Calculations on Al(C2H5)Cp adsorbed on Al/Ni-terminated NiAl(110) with rev-vdW-DF2 yield a shortest bond from adsorbate Al to surface Ni of 2.43 Å, a shortest bond from adsorbate Al to surface Al of 2.82 Å, a longest Al-C bond length within the adsorbate of 2.13 Å and a longest C-C bond length within the adsorbate of 1.53 Å.